Formula, Symmetry, Case, Method, Remark, Isotropic hyperfine coupling constant of ¹⁷⁷Hf [MHz], Dipolar ¹⁷⁷Hf hyperfine coupling constant T (A∥ = a_iso + 2T) [MHz]
monoclinic HfO2, P21/c, "P on O's site, charge +2, spin 1/2, on the O site with 3 Hf at a mean 2.08 Å, about C1 symmetry, nucleus: Hf with 6 O at 2.03 to 2.27 Å and 1 P at 2.82 Å, 2.82 Å from the atom with the most spin", DFT-HSE06, this charge is never the stable one; the isotropic part lacks core polarization, 53.1, 8.44